First-principles data

[PBEsol ΔSCF on r²SCAN+rVV10 geometries] Cl-terminated Si(100)-(2×1) (one Cl per dimer atom), surface Si atom (bonded to Cl and 2 Si, and to C of the adsorbate; 1.9 Å below the adsorbate-free surface's top heavy atom; one of 2 alike) beside reacted CH2 (inserted into a surface Si-Si bond), adsorption density 0.85 nm⁻² (remark: other products may be lower): Si 2p3/2 BE (vs. E_vac of the adsorbate-free surface, one-point calibration to experiment) = 105.88 eV, Si 2p3/2 relative binding energy (substrate line set to zero) = 0.87 eV